| formula | space group | functional | bulk modulus K [GPa] | expt. |
|---|---|---|---|---|
| C15 ZrZn2 | Fd-3m | r²SCAN | 113 | - |
| 1T-HfS2 | - | r2SCAN+rVV10 | 39 | bulk modulus = 31.9 GPa |
| SrNi2As2 (strontium nickel arsenide) | I4/mmm | r²SCAN | 66 | - |
| Er2GaS (erbium gallium sulfide) | Cmcm | r2SCAN+rVV10 | 93 | - |